{"formula": "silicon-I", "case": "C_Si-N_Si pair, charge 0, spin 1/2, about C3v symmetry, nucleus: Si with 4 Si at 2.35 to 2.40 Å, 3.74 Å from the atom with the most spin, mean of 6 alike", "xc": "hybrid DFT (HSE06)", "remark": "sensitive to the k-mesh", "local spin population from Voronoi analysis [electrons]": 0.012, "site-projected net spin of s character (PAW sphere) [electrons]": 0.001, "p-orbital spin population in the atom's PAW sphere [electrons]": 0.005}